First-principles data

Q: What does PBE0-D3(BJ)//ωB97X-D3(BJ) give for the gas-phase reaction Ru(C2H5)Cp(CO) + SiH3OH → RuH(OSiH3)(C2H5)Cp(CO) (second reactant: a molecular model of a lone silanol, in its smallest model; surface modeled: silica) (remark: not checked against measurements; a species has a lower, rearranged form)?
A: The enthalpy of reaction at 298 K is 41.6 kJ/mol.

Q: What does GGA-PBEsol give for wurtzite ZnO doped with Mg (50% of all cation sites), with the dopants filling adjacent c-planes in sequence (variable-cell relaxation to zero stress, Zn₂₄Mg₂₄O₄₈ supercell, single-domain state) (remark: not checked against measurements)?
A: The stiffness matrix element C11 is 198 GPa, the stiffness matrix element C12 is 112 GPa, the stiffness matrix element C13 is 98 GPa, the stiffness matrix element C33 is 173 GPa and the stiffness matrix element C44 is 43 GPa.

Task: estimate the HSE06 on r²SCAN+rVV10 geometries result for a free-standing HfO₂ slab (parent phase: tetragonal P42/nmc, orientation: (110), cation layers: 6) (indexed with a = 3.6 Å, b = 3.6 Å, c = 5.2 Å, coverage of 2 NH₃ per 26 Å² on each surface) (remark: not checked against measurements; the film left that phase as it relaxed, and what it became depends on the search; the phase may yet survive in DFT; sensitive to the arrangement of H; the k-mesh can miss a band edge).
Answer: average ionization potential of the two surfaces 4.47 eV

Q: What does r²SCAN with HSE06 band edges give for P on Al's site in zinc-blende AlAs (space group F-43m) (with the pure elements as reservoirs) (remark: not checked against measurements)?
A: The midgap formation energy is 2.97 eV and the thermodynamically stable charge state at EF = E_VBM + Eg/2 is 1 e.

Task: estimate the harmonic transition-state theory on optB88-vdW//rev-vdW-DF2 result for the surface reaction Mo(CH₂CHCHCH₂)₃_ads → Mo(CH₂CHCHCH₂)₂(CH₂CHCCH₂)_ads + H_ads on single-crystal Mo(110) (remark: the same calculation in rev-vdW-DF2 missed its lab check on barriers).
Answer: log₁₀ of the forward rate constant kf (s⁻¹) at 200 °C 9.2, log₁₀ of the forward rate constant kf (s⁻¹) at 300 °C 10.0, log₁₀ of the forward rate constant kf (s⁻¹) at 400 °C 10.5, log10 of the reverse rate constant in s⁻¹ at 300 °C, per site at unit coverages 4.0 and log10 of the probability of reaction per surface impingement from the gas at 300 °C 0.0

Q: What does r²SCAN+rVV10 give for SiF₂ adsorbed on α-cristobalite SiO₂(101) with 2.4 –OSi(CH3)3 and 2.4 –OH per nm² (associative (non-dissociative) adsorption at 0.61 nm⁻²) (remark: distant slab atoms move, so it may depend on the cell's size; one of several forms of this termination; at best metastable, as a reacted form is lower in r2SCAN+rVV10)?
A: The net QTAIM charge of the adsorbate is -0.01 e and the VL shift upon adsorption is 0.19 eV.

Q: What does LAK ΔSCF on r²SCAN geometries give for an O atom (of a hydroxyl; neighbours Ga at 1.90 Å (which has 4 O), In at 2.25 Å (6 O); H at 0.988 Å; 0.99 Å from the defect) at interstitial H (charge -1; as a hydroxyl; nearest metals Ga at 2.4 Å, In at 2.6 Å, Ga at 2.7 Å, Zn at 2.8 Å and In at 3.3 Å) in a-InGaZnO₄ (remark: a learned potential made the glass; it may ionize in a larger cell; metals trap two of the electrons, and in HSE06 such forms are almost never as stable as charge +1; without the cell's charged background, about 0.2 eV higher per unit of positive charge)?
A: The O 1s core-level shift (CLS) from the mean O binding energy in the pristine film is 1.52 eV.

Task: estimate the HSE06 on r²SCAN geometries result for an O atom (bonded to 4 In; 2.76 Å from the defect) at an O vacancy holding two H (charge 0; as two H on metals; the missing O was bonded to 4 In; nearest metals In at 2.2 Å, In at 2.2 Å, In at 2.2 Å, In at 2.3 Å and In at 3.7 Å) in amorphous phase of In-Ga-Zn-O with 4:1:1 cation stoichiometry (remark: such values missed their lab check; a learned potential made the glass; includes a lasting rearrangement of the glass).
Answer: ¹⁷O quadrupolar coupling constant C_Q -2.91 MHz

Task: estimate the ωB97M-V//ωB97X-D3(BJ) result for gaseous ZnMe2(NCMe) (name: (acetonitrile)dimethylzinc).
Answer: proportion of C 2p character in the vertically ionised molecular orbital 87 %, proportion of C 2s character in the vertically ionised molecular orbital 6 %, contribution from outside the free atoms' occupied shells to the orbital emptied by vertical ionisation 5 % and r_rms of the orbital vacated on vertical ionisation 2.0 Å

Q: What does one-shot HSE06 on r²SCAN+rVV10 orbitals and geometries give for a free-standing (0001) film of 8 cation layers cut from α (corundum, R-3c) Al2O3 (indexed on a 4.8 × 4.8 × 13.0 Å cell, with 1 H2O taken up on each face per 20 Å² cell) (remark: the same calculation in r2SCAN+rVV10 missed its lab check)?
A: The γ_surf (mean of both faces, relative to the crystal and free H2O at 0 K) is 0.5 J/m^2 and the mean H₂O uptake energy per molecule, relative to the adsorbate-free film (negative if downhill) is -1.507 eV.

Task: estimate the PBE0-D3(BJ)//ωB97X-D3(BJ) result for gaseous Rh(EtCp)⁻ (quartet, anion of: (ethylcyclopentadienyl)rhodium) (remark: the doublet is spin-contaminated, so the true gap may differ much).
Answer: change in electronic energy from quartet to doublet 0.35 eV

Q: What does HSE give for La₄As₃ (space group I4̄3d, cubic) (at the r2SCAN equilibrium geometry) (remark: without dispersion, so weakly bound layers or chains may lie too far apart)?
A: The vF (Fermi-surface average) is 2.74 ×10⁵ m/s.

Task: estimate the r²SCAN result for Ni at the (101̄1)[12̄10] symmetric tilt boundary in hexagonal close-packed Ru (substitutional at Ru site, 1.52 solute atoms/nm²).
Answer: nearest-neighbor Ni-Ru distance (shortest) 2.51 Å, Bader charge of the Ni solute -0.02 e and extra boundary-normal displacement of the grains compared with the clean boundary (positive = expansion) -0.03 Å

Task: estimate the r²SCAN result for an In atom (with a share of the trapped electrons; neighbours O at 2.13, 2.16 and 2.19 Å; nearest metal In at 3.18 Å; 2.95 Å from the defect) at interstitial H (charge -1; as a hydroxyl; nearest metals In at 2.9 Å, In at 2.9 Å, In at 2.9 Å, In at 3.0 Å and In at 3.0 Å) in a-In₂O₃ (remark: such values missed their lab check, which had only other elements; a learned potential made the glass; it may ionize in a larger cell; metals trap two of the electrons, and in HSE06 such forms are almost never as stable as charge +1; includes a lasting rearrangement of the glass).
Answer: ¹¹⁵In C_Q 171 MHz and ηQ 0.60

Q: What does r²SCAN-D4//ωB97X-D3(BJ) give for the electron-induced heterolytic cleavage MoFCl₄ → MoCl₄⁺ + F⁻ in the gas phase (remark: not checked against measurements)?
A: The thermodynamic threshold (T = 0 K) is 8.91 eV.

Task: estimate the r²SCAN+rVV10 result for lanthanum- and vanadium-doped TiO₂ anatase (1 La and 1 V in place of titanium in 8 formula units) (lowest-energy configuration found, relaxed to zero stress, space group Cm) (remark: not checked against measurements; functionals give different space groups).
Answer: fractional contribution of oxygen to the valence band edge 0.95, fractional contribution of titanium to the valence band edge 0.05, V contribution to the conduction band minimum 0.76, Ti contribution to the conduction band minimum 0.12 and O contribution to the conduction band minimum 0.10